DFT results

| Compound | Case | Method | Remark | Result |
|---|---|---|---|---|
| gas-phase dissociation Co(tBu-dad) → Co + tBu-dad | tBu-dad: 1,4-di-tert-butyl-1,4-diazabutadiene | B2GP-PLYP-D3(BJ)//ωB97X-D3(BJ) | not checked against measurements; a ground state's spin is unsure | BDE at 0 K 2.08 eV |
| gas-phase electron-impact dissociative ionization e + SnF2 → SnF⁺ + F + 2e | - | r2SCAN-D4//ωB97X-D3(BJ) | not checked against measurements | thermodynamic threshold energy at 0 K 12.60 eV |